Relaxed structures from a DFT study of interstitial H near the interface of ZrO2/SiO2 on Si(001)

They can include metastable forms and reference structures, such as a clean host or a free molecule. Learned potentials proposed many of the starting structures, and made any amorphous part.

A periodic cell (H5O130Si122Zr33, charge -1), relaxed in r2SCAN:
290
Lattice="10.8885 0 0 0 10.8885 0 1.0815 -0.3679 38.1182" pbc="T T T"
O 2.874 2.728 0.176
O 8.333 8.113 0.231
Si 4.052 3.856 0.299
Si 9.476 9.27 0.282
Si 1.609 1.732 0.433
Si 2.017 7.042 0.388
Si 4.119 9.382 0.433
Si 7.213 6.971 0.513
Si 7.528 1.797 0.578
Si 9.201 3.577 0.621
Si 2.843 0.049 1.628
Si 0.259 8.146 1.557
Si 8.501 0.021 1.732
Si 5.694 2.78 1.667
Si 3.046 5.461 1.735
Si 8.324 5.382 1.812
Si 5.649 8.194 1.763
Si 0.119 2.762 1.873
Si 4.291 1.375 2.989
Si 9.802 6.792 3.012
Si 1.548 9.527 3.015
Si 1.58 4.156 3.087
Si 4.358 6.801 3.146
Si 7.051 9.573 3.063
Si 9.801 1.293 3.213
Si 6.945 4.1 3.176
Si 5.646 0.025 4.401
Si 2.947 2.735 4.391
Si 2.929 8.186 4.405
Si 8.421 8.164 4.384
Si 8.367 2.703 4.46
Si 0.232 5.487 4.456
Si 0.275 10.833 4.51
Si 5.662 5.464 4.551
Si 1.625 1.369 5.805
Si 6.999 1.358 5.802
Si 4.268 4.077 5.819
Si 9.752 4.088 5.794
Si 1.585 6.841 5.801
Si 7.076 6.833 5.822
Si 4.303 9.539 5.782
Si 9.752 9.494 5.813
Si 8.379 -0.01 7.135
Si 2.969 0.014 7.178
Si 0.233 2.724 7.152
Si 5.654 2.726 7.157
Si 8.411 5.446 7.182
Si 2.927 5.467 7.155
Si 0.222 8.154 7.182
Si 5.68 8.186 7.157
Si 4.333 1.375 8.544
Si 9.734 1.356 8.497
Si 1.58 4.109 8.515
Si 7.017 4.078 8.518
Si 4.313 6.803 8.513
Si 1.588 9.523 8.517
Si 7.046 9.539 8.528
Si 9.762 6.801 8.558
Si 5.711 0.02 9.89
Si 11.074 -0.028 9.85
Si 8.364 2.702 9.873
Si 2.976 2.78 9.86
Si 5.668 5.44 9.886
Si 11.114 5.436 9.909
Si 2.969 8.175 9.876
Si 8.384 8.165 9.904
Si 1.582 1.373 11.093
Si 9.696 4.079 11.222
Si 1.605 6.814 11.239
Si 4.372 9.53 11.22
Si 7.043 1.356 11.311
Si 4.339 4.099 11.301
Si 7.008 6.803 11.257
Si 9.725 9.527 11.289
Si 2.987 0.081 12.426
Si 11.079 2.649 12.449
Si 8.351 5.442 12.62
Si 2.986 5.512 12.63
Si 11.13 8.165 12.602
Si 8.345 -0.048 12.714
Si 5.699 2.725 12.694
Si 5.696 8.176 12.657
Si 1.546 4.035 13.725
Si 1.693 9.598 13.767
Si 9.806 1.312 13.938
Si 4.296 1.305 13.961
Si 9.752 6.808 13.958
Si 7.028 4.101 14.093
Si 4.273 6.914 14.079
Si 7.017 9.478 14.178
Si 2.636 2.516 15.089
Si 10.961 5.173 15.096
Si 0.574 0.174 15.179
Si 8.76 2.932 15.233
Si 3.298 8.77 15.254
Si 5.114 10.397 15.275
Si 5.86 5.766 15.363
Si 8.261 7.849 15.482
O 1.578 1.385 15.618
O 9.874 4.064 15.687
O 7.089 6.759 15.775
H 0.878 5.798 16.166
O 3.05 3.342 16.421
O 8.27 2.12 16.564
O 11.206 10.24 16.572
H 5.395 -0.056 16.671
O 2.497 8.655 16.703
O 5.107 5.464 16.772
O 8.935 8.125 16.952
Si 1.295 9.367 17.56
O 6.466 3.515 17.69
Si 7.863 2.744 18.014
Si 2.587 3.393 17.978
O 10.055 5.94 17.963
O 1.07 4.006 18.09
Si 5.34 4.606 18.123
Si 9.798 7.522 18.206
O 11.24 8.253 18.241
O 9.204 3.546 18.487
O 2.641 1.905 18.575
O 3.85 4.186 18.644
Si 10.501 4.533 18.658
O 1.96 10.281 18.705
O 7.431 1.654 19.09
O 6.064 5.376 19.329
H 5.323 8.013 19.431
Si 2.041 0.776 19.551
O 9.014 7.747 19.621
O 11.427 1.278 19.923
O 6.61 10.262 20.098
O 10.717 4.785 20.226
Si 7.509 0.676 20.373
O 9.097 0.333 20.518
O 2.904 0.6 20.891
Si 6.384 5.109 20.887
Si 10.389 1.06 21.124
Zr 5.873 8.694 21.053
O 7.839 4.497 21.202
Si 9.163 8.017 21.226
O 5.271 4.089 21.511
O 6.3 6.582 21.562
O 10.336 8.982 21.601
O 3.32 5.801 21.743
O 7.08 1.358 21.762
Zr 9.748 4.503 21.885
O 7.766 8.538 21.942
O 10.066 2.45 21.957
O 9.329 6.621 22.098
O 4.164 8.309 22.106
O 2.833 3.175 22.223
O 1.566 7.71 22.209
Si 3.895 4.377 22.277
O 11.036 0.297 22.4
Si 3.027 7.202 22.487
O 5.049 10.606 22.693
Zr 3.221 1.009 22.815
O 11.325 4.856 23.216
Zr 0.658 9.234 23.182
Zr 7.556 6.677 23.354
O 2.51 9.997 23.431
Zr 6.493 0.923 23.608
O 4.867 2.12 23.762
O 1.621 1.81 23.856
O 3.844 4.625 23.928
O 6.471 5.038 23.93
Zr 10.44 1.552 24.046
O 8.867 4.897 23.995
O 8.425 2.042 24.118
Zr 1.861 3.819 24.232
O 3.317 7.195 24.152
O 5.888 7.621 24.173
Zr 4.462 9.24 24.168
Zr 10.423 6.031 24.828
O 11.453 7.84 24.76
O 10.617 10.61 24.838
O 8.714 7.47 24.857
O 6.301 10.141 24.89
Zr 7.54 3.646 25.127
Zr 5.031 5.958 25.095
O 3.766 0.358 25.214
O 10.975 3.123 25.345
O 1.372 5.487 25.588
O 6.581 1.679 25.665
Zr 4.538 2.256 25.882
O 2.702 3.062 26.022
O 5.612 4.05 26.07
Zr 2.14 7.328 26.11
O 3.719 8.777 26.106
O 6.699 6.291 26.473
O 8.591 9.773 26.631
O 3.76 6.04 26.654
O 9.755 6.004 26.711
Zr 6.792 -0.208 26.812
Zr 8.288 7.6 26.865
Zr 10.514 10.419 26.898
O 1.472 0.8 26.999
O 1.286 9.135 27.001
Zr 3.046 10.472 27.003
O 9.929 1.472 27.143
O 8 3.748 27.055
Zr 0.93 2.752 27.234
O 4.732 0.872 27.507
O 6.448 8.857 27.685
Zr 6.494 4.906 28.021
O 9.982 7.966 28.129
O 1.867 6.865 28.197
O 7.286 1.103 28.324
O 10.39 3.933 28.344
Zr 8.891 2.481 28.541
O 2.237 3.773 28.471
O 4.9 3.63 28.574
Zr 3.344 5.482 28.633
O 8.022 6.185 28.704
Zr 9.956 5.889 28.879
O 5.202 6.387 29.012
O 2.828 9.65 28.999
O 10.617 10.351 29.033
Zr 0.847 8.531 29.12
Zr 5.609 1.838 29.358
O 0.873 1.886 29.546
Zr 5.772 8.337 29.533
O 7.29 3.446 29.571
O 5.407 10.501 29.872
O 3.709 1.496 30.052
O 11.038 6.989 30.289
Zr 2.34 2.965 30.368
O 9.233 1.857 30.468
O 2.874 5.12 30.546
O 7.39 8.23 30.55
Zr 3.57 10.347 30.686
Zr 10.881 0.495 30.762
O 9.546 4.649 30.939
O 0.994 9.39 31.049
O 4.428 8.473 31.093
O 5.846 2.485 31.438
Zr 7.917 3.24 31.572
O 1.947 0.892 31.812
O 1.054 3.692 31.872
Si 7.701 8.426 32.121
Si 10.577 4.515 32.161
O 3.52 3.392 32.255
O 7.075 4.947 32.265
Zr 11.168 7.909 32.315
O 9.167 7.885 32.406
O 9.872 0.061 32.481
O 2.414 7.228 32.458
O 7.434 9.968 32.515
Zr 2.521 5.191 32.647
Si 4.836 2.601 32.707
O 11.22 5.843 32.808
O 7.823 1.718 32.853
O 3.191 9.853 32.914
O 6.515 7.597 32.954
Si 8.402 0.244 33.122
O 4.258 1.135 33.123
Si 2.744 0.496 33.188
O 4.741 5.946 33.18
Zr 4.081 7.979 33.162
O 9.779 3.611 33.292
Si 6.386 5.948 33.291
O 5.448 3.319 34.047
O 11.206 8.729 34.144
O 1.923 0.794 34.518
O 2.414 5.208 34.626
O 7.203 5.839 34.706
O 8.263 0.063 34.752
Si 9.993 3.449 34.936
O 3.411 7.621 35.037
O 11.515 2.895 35.3
O 8.804 2.513 35.476
O 3.493 2.55 35.549
O 9.646 4.917 35.515
O 9.261 7.474 35.455
Si 1.963 1.963 35.643
Si 5.121 2.802 35.567
Si 2.434 6.458 35.644
Si 10.758 8.145 35.566
O 6.208 1.577 35.733
Si 8.492 6.064 35.673
Si 7.821 1.246 35.755
O 11.821 6.992 35.962
O 5.449 3.808 36.818
O 10.805 9.233 36.81
O 1.876 1.265 37.111
O 2.869 5.879 37.109
O 7.862 6.004 37.176
O 8.164 0.776 37.259
H 5.852 9.585 37.342
H 10.781 3.641 37.42
O 4.12 7.876 38.081

A periodic cell (H5O130Si122Zr33, charge +1), relaxed in r2SCAN:
290
Lattice="10.8885 0 0 0 10.8885 0 1.0815 -0.3679 38.1182" pbc="T T T"
O 2.862 2.724 0.147
O 8.325 8.104 0.218
Si 4.039 3.851 0.302
Si 9.462 9.266 0.304
Si 1.598 1.73 0.428
Si 2.004 7.038 0.406
Si 4.104 9.373 0.434
Si 7.205 6.965 0.522
Si 7.517 1.795 0.587
Si 9.188 3.573 0.623
Si 2.829 0.043 1.626
Si 0.246 8.141 1.572
Si 8.482 0.016 1.742
Si 5.678 2.774 1.67
Si 3.034 5.452 1.744
Si 8.313 5.376 1.818
Si 5.635 8.188 1.765
Si 0.108 2.756 1.869
Si 4.275 1.368 2.992
Si 9.788 6.784 3.022
Si 1.537 9.525 3.022
Si 1.565 4.147 3.093
Si 7.035 9.565 3.071
Si 9.79 1.289 3.216
Si 6.932 4.093 3.18
Si 4.348 6.795 3.151
Si 5.63 0.019 4.406
Si 2.933 2.727 4.397
Si 2.917 8.18 4.409
Si 8.407 8.157 4.392
Si 8.354 2.697 4.463
Si 0.219 5.479 4.464
Si 0.261 10.828 4.516
Si 5.65 5.456 4.557
Si 1.612 1.361 5.813
Si 6.986 1.352 5.805
Si 4.256 4.069 5.825
Si 9.738 4.081 5.8
Si 1.573 6.834 5.806
Si 7.063 6.826 5.829
Si 4.29 9.532 5.788
Si 9.739 9.487 5.818
Si 8.365 -0.016 7.138
Si 2.956 0.006 7.186
Si 0.219 2.716 7.157
Si 5.641 2.718 7.163
Si 8.397 5.439 7.189
Si 2.914 5.458 7.159
Si 0.209 8.148 7.188
Si 5.667 8.179 7.163
Si 9.722 1.346 8.5
Si 1.567 4.101 8.52
Si 7.005 4.069 8.524
Si 4.299 6.795 8.516
Si 1.574 9.516 8.526
Si 7.032 9.534 8.532
Si 4.319 1.367 8.552
Si 9.75 6.794 8.565
Si 5.698 0.012 9.898
Si 11.062 -0.032 9.858
Si 8.353 2.691 9.877
Si 2.959 2.769 9.869
Si 5.65 5.43 9.888
Si 11.103 5.428 9.915
Si 2.955 8.164 9.882
Si 8.373 8.163 9.907
Si 1.566 1.365 11.111
Si 9.693 4.061 11.226
Si 1.593 6.803 11.248
Si 6.992 6.797 11.248
Si 4.354 9.523 11.225
Si 7.032 1.347 11.318
Si 4.322 4.089 11.306
Si 9.713 9.524 11.296
Si 2.97 0.069 12.441
Si 11.069 2.64 12.478
Si 8.336 5.431 12.598
Si 2.968 5.496 12.642
Si 11.12 8.162 12.605
Si 8.341 -0.047 12.725
Si 5.682 2.712 12.695
Si 5.68 8.164 12.653
Si 1.543 4.019 13.764
Si 1.674 9.589 13.792
Si 9.742 6.783 13.937
Si 4.285 1.294 13.972
Si 9.791 1.31 13.977
Si 7.019 4.099 14.074
Si 4.261 6.901 14.079
Si 6.998 9.476 14.168
Si 2.636 2.493 15.124
Si 10.936 5.16 15.107
Si 0.567 0.169 15.21
Si 8.733 2.95 15.245
Si 5.857 5.753 15.344
Si 3.292 8.753 15.258
Si 5.102 10.383 15.282
Si 8.234 7.825 15.422
O 1.578 1.368 15.679
O 9.846 4.072 15.744
O 7.069 6.754 15.819
H 0.824 5.811 16.192
O 3.082 3.295 16.473
O 8.188 2.174 16.585
O 11.21 10.226 16.621
H 5.384 -0.08 16.684
O 2.505 8.628 16.738
O 5.117 5.409 16.761
O 8.944 8.079 16.931
Si 1.324 9.369 17.577
Si 2.618 3.372 18.017
O 6.506 3.58 17.954
O 10.025 5.885 18.035
Si 7.864 2.708 18.073
O 1.089 3.972 18.128
Si 9.879 7.472 18.078
Si 5.329 4.665 18.166
O 11.249 8.246 18.296
O 9.241 3.448 18.578
O 2.676 1.904 18.667
O 3.852 4.21 18.695
Si 10.524 4.458 18.7
O 1.991 10.255 18.747
O 7.411 1.515 19.046
O 5.974 5.62 19.323
H 8.052 7.304 19.473
Si 2.07 0.746 19.597
O 8.921 7.726 19.606
O 11.451 1.223 19.982
O 6.619 10.074 20.069
Si 7.501 0.55 20.325
O 10.744 4.774 20.259
O 9.096 0.243 20.472
Si 6.399 5.245 20.849
O 2.939 0.555 20.942
Si 10.352 1.008 21.121
O 7.851 4.601 21.104
Si 9.232 8.069 21.335
O 10.497 8.948 21.41
O 5.316 4.217 21.5
O 6.447 6.745 21.503
Zr 5.93 8.874 21.478
O 7.065 1.192 21.734
O 3.253 5.764 21.737
O 4.08 8.239 21.827
O 10.015 2.414 21.921
Zr 9.743 4.457 21.884
O 9.351 6.643 22.104
O 7.919 8.683 22.101
O 2.913 3.14 22.221
Si 3.919 4.389 22.266
O 1.513 7.642 22.272
O 10.919 0.239 22.436
Si 3.007 7.193 22.441
O 5.234 10.394 22.696
Zr 3.217 1.036 22.845
O 11.313 4.814 23.202
Zr 0.685 9.226 23.184
Zr 7.606 6.679 23.405
O 2.546 9.951 23.389
Zr 6.586 0.89 23.66
O 4.92 2.021 23.733
O 1.601 1.794 23.773
O 3.864 4.63 23.916
O 6.475 5.072 23.895
O 8.871 4.904 23.989
O 5.884 7.702 24.018
Zr 10.429 1.529 24.077
O 8.412 2.03 24.085
O 3.365 7.25 24.108
Zr 1.87 3.817 24.224
Zr 4.402 9.26 24.302
Zr 10.444 6.031 24.834
O 11.467 7.851 24.776
O 8.747 7.49 24.855
O 10.657 10.605 24.862
O 6.258 10.166 24.982
Zr 7.525 3.657 25.13
Zr 5.034 5.984 25.067
O 3.733 0.322 25.193
O 11.006 3.101 25.333
O 1.403 5.481 25.551
O 6.61 1.699 25.681
Zr 4.565 2.239 25.899
O 2.722 3.026 25.976
O 5.606 4.056 26.012
Zr 2.138 7.317 26.146
O 3.739 8.757 26.186
O 6.711 6.307 26.401
O 3.77 6.034 26.619
O 8.602 9.783 26.629
O 9.797 6.018 26.704
Zr 6.803 -0.218 26.898
Zr 8.309 7.615 26.89
Zr 10.519 10.421 26.939
O 1.485 0.8 27.009
O 8.016 3.773 27.027
O 1.299 9.135 27.02
O 9.934 1.481 27.142
Zr 3.034 10.474 27.076
Zr 0.942 2.749 27.256
O 4.744 0.86 27.487
O 6.497 8.827 27.703
Zr 6.509 4.922 27.999
O 9.987 7.977 28.138
O 1.883 6.857 28.192
O 7.302 1.132 28.341
O 10.41 3.952 28.328
O 2.278 3.748 28.444
O 4.931 3.619 28.506
Zr 8.915 2.502 28.566
Zr 3.361 5.466 28.639
O 8.025 6.214 28.659
Zr 9.965 5.893 28.906
O 5.22 6.372 28.983
O 2.814 9.678 29.034
O 10.623 10.356 29.04
Zr 0.849 8.535 29.156
Zr 5.628 1.873 29.378
O 0.867 1.896 29.521
O 7.309 3.486 29.555
Zr 5.792 8.317 29.563
O 5.438 10.499 29.84
O 3.728 1.51 30.028
O 11.057 6.977 30.282
Zr 2.335 2.96 30.376
O 9.245 1.879 30.467
O 2.887 5.104 30.523
O 7.402 8.195 30.57
Zr 3.625 10.363 30.71
Zr 10.89 0.5 30.788
O 9.555 4.678 30.912
O 4.442 8.477 31.084
O 0.951 9.393 31.068
O 5.842 2.526 31.419
Zr 7.922 3.268 31.596
O 1.953 0.903 31.787
O 1.047 3.702 31.856
Si 7.705 8.419 32.145
O 3.51 3.392 32.248
Si 10.575 4.529 32.151
O 7.071 4.97 32.256
O 9.172 7.877 32.419
Zr 11.17 7.918 32.368
O 9.864 0.086 32.478
O 2.421 7.23 32.452
O 7.439 9.97 32.494
Si 4.835 2.612 32.704
Zr 2.524 5.195 32.669
O 7.799 1.718 32.821
O 11.224 5.847 32.807
O 3.186 9.857 32.889
O 6.508 7.606 32.972
Si 8.387 0.253 33.122
O 4.267 1.122 33.058
Si 2.744 0.503 33.177
O 4.734 5.95 33.176
Zr 4.075 7.98 33.2
O 9.753 3.622 33.258
Si 6.381 5.953 33.306
O 5.445 3.32 34.039
O 11.196 8.748 34.163
O 1.921 0.8 34.496
O 2.411 5.215 34.625
O 8.242 0.07 34.74
O 7.195 5.834 34.709
Si 9.98 3.451 34.922
O 3.396 7.617 35.038
O 11.505 2.895 35.257
O 8.784 2.515 35.436
O 9.248 7.478 35.446
O 3.483 2.554 35.51
O 9.642 4.923 35.484
Si 1.953 1.969 35.635
Si 5.112 2.806 35.572
Si 10.739 8.153 35.591
O 6.194 1.577 35.717
Si 8.487 6.064 35.683
Si 2.417 6.455 35.667
Si 7.807 1.251 35.759
O 11.803 6.988 35.945
O 5.438 3.812 36.814
O 10.799 9.235 36.825
O 1.866 1.272 37.093
O 2.849 5.874 37.118
O 7.863 5.991 37.178
O 8.163 0.787 37.252
H 5.835 9.573 37.339
H 10.75 3.625 37.409
O 4.104 7.867 38.075

A periodic cell (H5O130Si122Zr33, charge +1), relaxed in r2SCAN:
290
Lattice="10.8885 0 0 0 10.8885 0 1.0815 -0.3679 38.1182" pbc="T T T"
O 2.861 2.751 0.165
O 8.324 8.13 0.225
Si 4.042 3.876 0.288
Si 9.464 9.289 0.28
Si 1.6 1.75 0.427
Si 2.009 7.059 0.394
Si 4.109 9.396 0.407
Si 7.205 6.987 0.507
Si 7.523 1.815 0.575
Si 9.196 3.594 0.604
Si 0.252 8.168 1.547
Si 2.839 0.066 1.605
Si 8.496 0.043 1.726
Si 5.686 2.804 1.65
Si 3.045 5.481 1.731
Si 5.639 8.217 1.744
Si 8.32 5.398 1.795
Si 0.111 2.786 1.861
Si 4.284 1.395 2.962
Si 9.795 6.811 2.988
Si 1.543 9.551 2.994
Si 7.042 9.594 3.044
Si 1.572 4.179 3.072
Si 4.355 6.826 3.131
Si 9.796 1.316 3.2
Si 6.938 4.122 3.157
Si 5.639 0.05 4.373
Si 8.358 2.727 4.438
Si 2.943 2.755 4.364
Si 0.223 5.515 4.434
Si 2.923 8.212 4.381
Si 8.416 8.182 4.354
Si 0.273 -0.033 4.489
Si 5.66 5.487 4.53
Si 1.624 1.393 5.777
Si 6.988 1.382 5.773
Si 4.263 4.098 5.789
Si 9.744 4.115 5.763
Si 1.574 6.873 5.773
Si 7.076 6.858 5.792
Si 9.747 9.511 5.779
Si 4.298 9.568 5.751
Si 2.97 0.044 7.149
Si 8.371 0.007 7.089
Si 5.647 2.749 7.13
Si 0.227 2.751 7.11
Si 2.912 5.489 7.108
Si 5.678 8.214 7.114
Si 8.407 5.473 7.152
Si 0.22 8.19 7.16
Si 9.73 1.373 8.434
Si 4.298 6.832 8.446
Si 4.326 1.403 8.522
Si 1.572 4.133 8.473
Si 7.014 4.103 8.482
Si 9.762 6.827 8.524
Si 1.588 9.567 8.493
Si 7.039 9.566 8.488
Si 11.078 0.036 9.816
Si 8.366 2.703 9.81
Si 2.961 2.813 9.829
Si 5.633 5.468 9.815
Si 2.977 8.202 9.823
Si 5.71 0.044 9.859
Si 11.113 5.456 9.871
Si 8.386 8.199 9.855
Si 1.571 1.437 11.099
Si 9.703 4.063 11.157
Si 1.622 6.837 11.179
Si 6.971 6.834 11.158
Si 4.364 9.554 11.181
Si 9.733 9.579 11.222
Si 7.046 1.385 11.267
Si 4.321 4.137 11.256
Si 2.97 0.101 12.388
Si 11.078 2.717 12.502
Si 8.263 5.385 12.453
Si 11.159 8.215 12.501
Si 5.679 2.753 12.626
Si 2.999 5.569 12.607
Si 5.707 8.199 12.602
Si 8.38 0.004 12.662
Si 9.661 6.812 13.647
Si 1.619 4.101 13.798
Si 1.69 9.619 13.751
Si 4.297 1.334 13.894
Si 9.803 1.342 13.969
Si 6.987 4.123 14.033
Si 4.307 6.946 14.054
Si 7.052 9.522 14.086
Si 10.77 5.205 14.858
Si 2.683 2.51 15.119
Si 0.59 0.187 15.188
Si 8.678 2.959 15.211
Si 8.276 7.806 15.236
Si 3.388 8.844 15.172
Si 5.181 10.456 15.193
Si 5.87 5.784 15.354
O 1.594 1.404 15.622
O 9.783 4.157 15.628
O 7.104 6.796 15.739
H 11.276 6.35 16.081
O 3.156 3.27 16.467
H 5.441 -0.016 16.601
O 8.18 2.215 16.569
O 9.266 7.912 16.578
O 11.288 10.241 16.596
O 2.707 8.81 16.689
O 5.173 5.448 16.787
Si 10.458 7.085 17.275
Si 1.437 9.386 17.527
Si 2.687 3.32 18.021
O 6.604 3.667 17.978
O 0.602 8.058 18.005
Si 7.907 2.72 18.094
O 1.167 3.941 18.117
O 10.088 5.769 18.065
Si 5.382 4.701 18.208
O 2.721 1.831 18.619
O 9.34 3.35 18.563
O 3.915 4.161 18.684
Si 10.601 4.37 18.756
O 1.936 10.219 18.8
O 7.421 1.521 19.034
O 5.919 5.651 19.397
H 8.452 8.695 19.429
Si 2.084 0.737 19.62
O 8.516 7.884 19.945
O 0.599 1.293 19.987
O 6.704 10.1 20.09
O 10.799 4.675 20.307
Si 7.532 0.598 20.356
O 9.137 0.314 20.495
O 2.969 0.536 20.939
Si 6.401 5.235 20.901
O 7.848 4.554 21.081
Si 10.404 1.063 21.152
Zr 5.991 8.808 21.431
O 5.309 4.185 21.522
Si 9.046 8.084 21.48
O 7.07 1.251 21.743
O 6.399 6.677 21.66
O 10.308 8.974 21.671
O 3.242 5.745 21.765
Zr 9.714 4.5 21.919
O 10.027 2.439 21.98
O 4.143 8.212 22.004
O 2.882 3.121 22.212
O 9.241 6.627 22.197
O 1.533 7.689 22.227
Si 3.905 4.355 22.277
O 11.043 0.288 22.424
O 7.781 8.685 22.405
Si 2.995 7.168 22.486
O 5.312 10.317 22.675
Zr 3.179 1.011 22.872
O 11.296 4.843 23.236
Zr 0.668 9.212 23.228
O 2.556 9.943 23.394
Zr 7.544 6.64 23.546
Zr 6.586 0.837 23.655
O 4.903 1.958 23.717
O 1.614 1.804 23.841
O 3.851 4.57 23.934
O 6.449 4.981 23.968
Zr 10.428 1.525 24.088
O 8.411 1.974 24.119
O 8.851 4.857 24.057
Zr 1.847 3.822 24.249
O 3.301 7.178 24.154
O 5.836 7.595 24.23
Zr 4.406 9.19 24.265
O 11.457 7.808 24.79
Zr 10.414 5.997 24.895
O 10.635 10.586 24.861
O 8.746 7.453 24.954
O 6.22 10.127 25.002
Zr 4.992 5.895 25.137
O 3.706 0.3 25.194
Zr 7.508 3.596 25.182
O 10.979 3.096 25.353
O 1.379 5.448 25.607
O 6.584 1.652 25.677
Zr 4.528 2.187 25.87
O 2.706 3.019 26.009
O 5.576 3.988 26.098
Zr 2.118 7.298 26.168
O 3.699 8.739 26.172
O 6.714 6.229 26.462
O 3.742 6.012 26.681
O 8.58 9.76 26.663
O 9.788 5.974 26.777
Zr 6.777 -0.254 26.902
Zr 10.496 10.406 26.945
O 1.461 0.782 27.015
Zr 8.283 7.578 26.956
O 1.263 9.113 27.03
O 9.916 1.461 27.147
O 7.996 3.724 27.082
Zr 3.014 10.45 27.061
Zr 0.93 2.735 27.27
O 4.707 0.854 27.497
O 6.471 8.792 27.721
Zr 6.496 4.886 28.066
O 1.86 6.845 28.226
O 9.959 7.948 28.187
O 7.27 1.101 28.354
O 10.393 3.907 28.369
O 2.252 3.738 28.477
Zr 8.897 2.457 28.583
O 4.897 3.636 28.632
Zr 3.346 5.454 28.683
O 8.013 6.17 28.73
Zr 9.955 5.853 28.944
O 5.202 6.365 29.028
O 2.796 9.649 29.03
O 10.602 10.338 29.053
Zr 0.83 8.512 29.162
Zr 5.601 1.845 29.394
O 0.861 1.865 29.548
O 7.3 3.44 29.591
Zr 5.77 8.307 29.583
O 5.399 10.472 29.853
O 3.705 1.479 30.061
O 11.046 6.959 30.318
Zr 2.322 2.94 30.394
O 9.231 1.843 30.497
O 2.838 5.097 30.563
O 7.393 8.204 30.58
Zr 3.575 10.333 30.713
Zr 10.876 0.476 30.8
O 9.548 4.644 30.943
O 4.413 8.456 31.107
O 0.962 9.373 31.076
O 5.84 2.472 31.446
Zr 7.913 3.232 31.612
O 1.939 0.879 31.815
O 1.039 3.664 31.896
Si 10.569 4.499 32.176
Si 7.697 8.403 32.155
O 3.512 3.376 32.258
O 7.055 4.939 32.265
O 9.161 7.857 32.436
Zr 11.162 7.888 32.357
O 9.859 0.053 32.503
O 2.407 7.207 32.478
O 7.427 9.948 32.531
Si 4.827 2.584 32.717
Zr 2.514 5.172 32.686
O 11.214 5.82 32.831
O 7.801 1.698 32.865
O 3.176 9.838 32.917
O 6.495 7.582 32.972
Si 8.386 0.228 33.146
O 4.25 1.111 33.111
Si 2.733 0.481 33.2
O 4.723 5.928 33.196
Zr 4.066 7.963 33.201
O 9.742 3.601 33.288
Si 6.37 5.931 33.306
O 5.442 3.306 34.047
O 11.203 8.73 34.16
O 1.909 0.785 34.522
O 2.394 5.198 34.652
O 7.193 5.821 34.711
O 8.243 0.052 34.77
Si 9.971 3.441 34.941
O 3.39 7.609 35.055
O 11.496 2.887 35.282
O 3.477 2.549 35.534
O 8.779 2.508 35.475
O 9.636 4.914 35.509
O 9.247 7.473 35.453
Si 1.946 1.964 35.641
Si 5.106 2.8 35.572
Si 10.74 8.148 35.582
O 6.186 1.571 35.742
Si 8.483 6.06 35.676
Si 2.409 6.45 35.671
Si 7.799 1.241 35.768
O 11.798 6.99 35.978
O 5.435 3.822 36.806
O 10.791 9.249 36.807
O 1.86 1.276 37.11
O 2.849 5.874 37.129
O 7.853 6.007 37.176
O 8.149 0.776 37.269
H 5.839 9.593 37.312
H 10.778 3.656 37.403
O 4.109 7.888 38.064
